With r2SCAN shifted to the HSE06 gap, we obtain for K3Ti2NbO8 (No. 164) an onset of direct absorption at 1 per μm of 4.28 eV, a theoretical onset above band gap of 0.18 eV, an onset of direct absorption at 10 per μm of 4.88 eV, a direct absorption at 589 nm of 0.00 per μm and an efficiency of an ideal solar cell 0.5 μm thick by direct absorption of 0.0 %.

With r2SCAN shifted to the HSE06 gap, we obtain for SrCuO2(O2) (P-1) an onset of direct absorption at 1 per μm of 2.84 eV, a theoretical onset above band gap of 0.09 eV, an onset of direct absorption at 10 per μm of 2.87 eV, a direct absorption at 589 nm of 0.00 per μm and an efficiency of an ideal solar cell 0.5 μm thick by direct absorption of 6.3 %.

With r2SCAN shifted to the HSE06 gap, we obtain for Cs3Rb3ZnF8 (R-3m) an onset of direct absorption at 1 per μm of 6.67 eV, a theoretical onset above band gap of 0.79 eV, an onset of direct absorption at 10 per μm of 8.97 eV, a direct absorption at 589 nm of 0.00 per μm and an efficiency of an ideal solar cell 0.5 μm thick by direct absorption of 0.0 %.

Calculations on RbCrGe2Cl8 (No. 147) with r2SCAN+U+rVV10 shifted to the HSE06 gap yield an onset of direct absorption at 1 per μm of 3.29 eV, a theoretical onset above band gap of 0.16 eV, an onset of direct absorption at 10 per μm of 4.31 eV, a direct absorption at 589 nm of 0.00 per μm and an efficiency of an ideal solar cell 0.5 μm thick by direct absorption of 1.8 %.

With r2SCAN+rVV10 shifted to the HSE06 gap, we obtain for NaCmCl4 (No. 2) an onset of direct absorption at 1 per μm of 5.97 eV, a theoretical onset above band gap of 0.13 eV, an onset of direct absorption at 10 per μm of 6.21 eV, a direct absorption at 589 nm of 0.00 per μm and an efficiency of an ideal solar cell 0.5 μm thick by direct absorption of 0.0 %.

Calculations on P2N7H12Br (No. 2) with r2SCAN+rVV10 shifted to the HSE06 gap yield an onset of direct absorption at 1 per μm of 6.45 eV, a theoretical onset above band gap of 0.45 eV, an onset of direct absorption at 10 per μm of 7.29 eV, a direct absorption at 589 nm of 0.00 per μm and an efficiency of an ideal solar cell 0.5 μm thick by direct absorption of 0.0 %.

Calculations on CrVO3 (R3c) with r2SCAN+U shifted to the HSE06 gap yield an onset of direct absorption at 1 per μm of 3.06 eV, a theoretical onset above band gap of 0.02 eV, an onset of direct absorption at 10 per μm of 3.90 eV, a direct absorption at 589 nm of 0.00 per μm and an efficiency of an ideal solar cell 0.5 μm thick by direct absorption of 3.0 %.

With r2SCAN shifted to the HSE06 gap, we obtain for cesium tetratellurite (No. 122) an onset of direct absorption at 1 per μm of 4.00 eV, a theoretical onset above band gap of 0.19 eV, an onset of direct absorption at 10 per μm of 4.21 eV, a direct absorption at 589 nm of 0.00 per μm and an efficiency of an ideal solar cell 0.5 μm thick by direct absorption of 0.1 %.